Calculated properties

Formula, Symmetry, System, Theory, Substitution energy [eV]
WO3, Im-3, "tantalum atom occupying a tungsten lattice site (TaW), 1-in-8 replacement", PET-MAD-S 1.6 (machine-learned potential), -0.89
Ga2S2Te, I41md, "Pb substituting for Ga, 1 in 12", MACE-MPA-0 (machine-learned potential), 1.46